Simulation summary

a-InGaZnO$_{4}$ (low density, 5.24 g/cc), O atom (neighbours Zn at 2.03 Å (which has 4 O), Zn at 2.05 Å (4 O), In at 2.16 Å (5 O), In at 2.26 Å (5 O); 2.39 Å from the defect) at interstitial H (charge 0; as H on metal; nearest metals Zn at 1.7 Å, Zn at 1.8 Å, In at 3.0 Å, Zn at 3.1 Å and Ga at 3.5 Å) by DFT (r2SCAN) (remark: a learned potential made the glass; the structure isn't a minimum in HSE06; this form is never the stable one in HSE06) -> isotropic ¹⁷O hyperfine coupling -39.1 MHz, principal ¹⁷O hyperfine value (smallest in size) -16.6 MHz, principal ¹⁷O hyperfine value (middle in size) -17.0 MHz, principal ¹⁷O hyperfine value (largest in size) -83.9 MHz